{"compound": "tetragonal FeMoTa6", "space_group": "I4/mmm", "method": "r2SCAN meta-GGA", "crystal elongation from the Wulff construction": 1, "flatness of the equilibrium crystal shape": 1.02, "area-weighted mean surface energy from the Wulff construction [J/m^2]": 2.825, "energy of formation of a 5 nm nanocrystal [eV per atom]": 0.318, "sphericity of the equilibrium crystal shape": 0.96}
{"compound": "monoclinic TaHfSe4", "space_group": "C2/m", "method": "r²SCAN+rVV10", "crystal elongation from the Wulff construction": 1.19, "flatness of the equilibrium crystal shape": 2.86, "area fraction of the dominant facet family in the Wulff shape [%]": 56, "area-weighted mean surface energy from the Wulff construction [J/m^2]": 0.36, "energy of formation of a 5 nm nanocrystal [eV per atom]": -1.113, "sphericity of the equilibrium crystal shape": 0.74}
{"compound": "orthorhombic Pd2CoTe2", "space_group": "Ibam", "method": "r²SCAN+rVV10", "crystal elongation from the Wulff construction": 1.01, "flatness of the equilibrium crystal shape": 1.74, "area fraction of the dominant facet family in the Wulff shape [%]": 41, "area-weighted mean surface energy from the Wulff construction [J/m^2]": 0.905, "energy of formation of a 5 nm nanocrystal [eV per atom]": -0.107, "sphericity of the equilibrium crystal shape": 0.88}
{"compound": "TiTa5C4", "space_group": "C2/m", "method": "r2SCAN meta-GGA", "crystal elongation from the Wulff construction": 1.03, "flatness of the equilibrium crystal shape": 1.03, "area fraction of the dominant facet family in the Wulff shape [%]": 52, "area-weighted mean surface energy from the Wulff construction [J/m^2]": 2.475, "energy of formation of a 5 nm nanocrystal [eV per atom]": -0.432, "sphericity of the equilibrium crystal shape": 0.86}
{"compound": "tetragonal Nd4TlTe3", "space_group": "I4/mmm", "method": "r²SCAN+rVV10", "crystal elongation from the Wulff construction": 1.05, "flatness of the equilibrium crystal shape": 1, "area-weighted mean surface energy from the Wulff construction [J/m^2]": 0.69, "energy of formation of a 5 nm nanocrystal [eV per atom]": -1.258, "sphericity of the equilibrium crystal shape": 0.82}
{"compound": "tetragonal YSi3", "space_group": "I4/mmm", "method": "r2SCAN meta-GGA", "crystal elongation from the Wulff construction": 1.13, "flatness of the equilibrium crystal shape": 1, "area fraction of the dominant facet family in the Wulff shape [%]": 30, "area-weighted mean surface energy from the Wulff construction [J/m^2]": 0.89, "energy of formation of a 5 nm nanocrystal [eV per atom]": -0.197, "sphericity of the equilibrium crystal shape": 0.94}
{"compound": "orthorhombic Sc4AsS2", "space_group": "Cmcm", "method": "r2SCAN meta-GGA", "crystal elongation from the Wulff construction": 1.04, "flatness of the equilibrium crystal shape": 1.051, "area fraction of the dominant facet family in the Wulff shape [%]": 50, "area-weighted mean surface energy from the Wulff construction [J/m^2]": 0.98, "energy of formation of a 5 nm nanocrystal [eV per atom]": -1.519, "sphericity of the equilibrium crystal shape": 0.89}
{"compound": "monoclinic ZrSc5N6", "space_group": "C2/m", "method": "r2SCAN meta-GGA", "crystal elongation from the Wulff construction": 1, "flatness of the equilibrium crystal shape": 1, "area-weighted mean surface energy from the Wulff construction [J/m^2]": 1.432, "energy of formation of a 5 nm nanocrystal [eV per atom]": -2.026, "sphericity of the equilibrium crystal shape": 0.81}
{"compound": "orthorhombic AuPd2Zr2", "space_group": "Cmcm", "method": "r2SCAN meta-GGA", "crystal elongation from the Wulff construction": 1.08, "flatness of the equilibrium crystal shape": 1, "area fraction of the dominant facet family in the Wulff shape [%]": 22, "area-weighted mean surface energy from the Wulff construction [J/m^2]": 1.688, "energy of formation of a 5 nm nanocrystal [eV per atom]": -0.467, "sphericity of the equilibrium crystal shape": 0.94}
{"compound": "orthorhombic Fe10ScSi2", "space_group": "Immm", "method": "r2SCAN meta-GGA", "crystal elongation from the Wulff construction": 1.011, "flatness of the equilibrium crystal shape": 1.02, "area fraction of the dominant facet family in the Wulff shape [%]": 16, "area-weighted mean surface energy from the Wulff construction [J/m^2]": 2.21, "energy of formation of a 5 nm nanocrystal [eV per atom]": 0.022, "sphericity of the equilibrium crystal shape": 0.97}
{"compound": "tetragonal Mo5Ta4Hf", "space_group": "P4/mmm", "method": "r2SCAN meta-GGA", "crystal elongation from the Wulff construction": 1, "flatness of the equilibrium crystal shape": 1.065, "area-weighted mean surface energy from the Wulff construction [J/m^2]": 2.75, "energy of formation of a 5 nm nanocrystal [eV per atom]": 0.225, "sphericity of the equilibrium crystal shape": 0.95}
{"compound": "orthorhombic Ga6Fe6Zr", "space_group": "Immm", "method": "r2SCAN meta-GGA", "crystal elongation from the Wulff construction": 1.01, "flatness of the equilibrium crystal shape": 1.02, "area fraction of the dominant facet family in the Wulff shape [%]": 21, "area-weighted mean surface energy from the Wulff construction [J/m^2]": 1.86, "energy of formation of a 5 nm nanocrystal [eV per atom]": -0.070, "sphericity of the equilibrium crystal shape": 0.96}
{"compound": "NASICON NaZr2P3O12", "method": "r²SCAN+rVV10", "crystal elongation from the Wulff construction": 1, "flatness of the equilibrium crystal shape": 1.07, "area fraction of the dominant facet family in the Wulff shape [%]": 75, "area-weighted mean surface energy from the Wulff construction [J/m^2]": 1.00, "energy of formation of a 5 nm nanocrystal [eV per atom]": -2.849, "sphericity of the equilibrium crystal shape": 0.868}
{"compound": "tetragonal ScNiSr2PO3", "space_group": "P4/nmm", "method": "r2SCAN meta-GGA", "crystal elongation from the Wulff construction": 1, "flatness of the equilibrium crystal shape": 1.01, "area fraction of the dominant facet family in the Wulff shape [%]": 60, "area-weighted mean surface energy from the Wulff construction [J/m^2]": 0.94, "energy of formation of a 5 nm nanocrystal [eV per atom]": -2.493, "sphericity of the equilibrium crystal shape": 0.83}
{"compound": "AgZn2AlS4", "space_group": "I-42m", "method": "r²SCAN+rVV10", "crystal elongation from the Wulff construction": 1.03, "flatness of the equilibrium crystal shape": 1, "area fraction of the dominant facet family in the Wulff shape [%]": 43, "area-weighted mean surface energy from the Wulff construction [J/m^2]": 0.708, "energy of formation of a 5 nm nanocrystal [eV per atom]": -0.815, "sphericity of the equilibrium crystal shape": 0.94}
{"compound": "Li2Zn2W2O9", "space_group": "P-3c1", "method": "r2SCAN meta-GGA", "crystal elongation from the Wulff construction": 1, "flatness of the equilibrium crystal shape": 1.78, "area fraction of the dominant facet family in the Wulff shape [%]": 41, "area-weighted mean surface energy from the Wulff construction [J/m^2]": 0.56, "energy of formation of a 5 nm nanocrystal [eV per atom]": -2.126, "sphericity of the equilibrium crystal shape": 0.85}
{"compound": "trigonal Nb6NaTe6Se2", "space_group": "P-3", "method": "r²SCAN+rVV10", "crystal elongation from the Wulff construction": 1.07, "flatness of the equilibrium crystal shape": 1, "area fraction of the dominant facet family in the Wulff shape [%]": 39, "area-weighted mean surface energy from the Wulff construction [J/m^2]": 0.82, "energy of formation of a 5 nm nanocrystal [eV per atom]": -0.550, "sphericity of the equilibrium crystal shape": 0.95}
{"compound": "tetragonal CrMo8", "space_group": "I4/mmm", "method": "r2SCAN meta-GGA", "crystal elongation from the Wulff construction": 1, "flatness of the equilibrium crystal shape": 1.02, "area-weighted mean surface energy from the Wulff construction [J/m^2]": 3.05, "energy of formation of a 5 nm nanocrystal [eV per atom]": 0.430}
{"compound": "monoclinic Sc5GeSe5", "space_group": "C2/m", "method": "r2SCAN meta-GGA", "crystal elongation from the Wulff construction": 1.05, "flatness of the equilibrium crystal shape": 1.1, "area fraction of the dominant facet family in the Wulff shape [%]": 36, "area-weighted mean surface energy from the Wulff construction [J/m^2]": 0.597, "energy of formation of a 5 nm nanocrystal [eV per atom]": -1.669, "sphericity of the equilibrium crystal shape": 0.82}
{"compound": "Y3S2", "space_group": "R-3m", "method": "r2SCAN meta-GGA", "crystal elongation from the Wulff construction": 1.14, "flatness of the equilibrium crystal shape": 1, "area fraction of the dominant facet family in the Wulff shape [%]": 96, "area-weighted mean surface energy from the Wulff construction [J/m^2]": 0.76, "energy of formation of a 5 nm nanocrystal [eV per atom]": -1.657}
{"compound": "Nb3Ge2", "space_group": "P4/mbm", "method": "r2SCAN meta-GGA", "crystal elongation from the Wulff construction": 1, "flatness of the equilibrium crystal shape": 1, "area fraction of the dominant facet family in the Wulff shape [%]": 54.1, "area-weighted mean surface energy from the Wulff construction [J/m^2]": 1.78, "energy of formation of a 5 nm nanocrystal [eV per atom]": -0.259, "sphericity of the equilibrium crystal shape": 0.95}
{"compound": "monoclinic Ta2Ti4C5", "space_group": "C2/m", "method": "r2SCAN meta-GGA", "crystal elongation from the Wulff construction": 1.01, "flatness of the equilibrium crystal shape": 1, "area fraction of the dominant facet family in the Wulff shape [%]": 65, "area-weighted mean surface energy from the Wulff construction [J/m^2]": 2.151, "energy of formation of a 5 nm nanocrystal [eV per atom]": -0.735, "sphericity of the equilibrium crystal shape": 0.82}
{"compound": "trigonal Sc2TeO6", "space_group": "P321", "method": "r²SCAN+rVV10", "crystal elongation from the Wulff construction": 1, "flatness of the equilibrium crystal shape": 1.08, "area-weighted mean surface energy from the Wulff construction [J/m^2]": 1.56, "energy of formation of a 5 nm nanocrystal [eV per atom]": -2.618, "sphericity of the equilibrium crystal shape": 0.953}
{"compound": "CrWO4", "space_group": "Cmmm", "method": "r2SCAN meta-GGA", "crystal elongation from the Wulff construction": 1.3, "flatness of the equilibrium crystal shape": 1.08, "area fraction of the dominant facet family in the Wulff shape [%]": 42, "area-weighted mean surface energy from the Wulff construction [J/m^2]": 1.152, "energy of formation of a 5 nm nanocrystal [eV per atom]": -2.207, "sphericity of the equilibrium crystal shape": 0.91}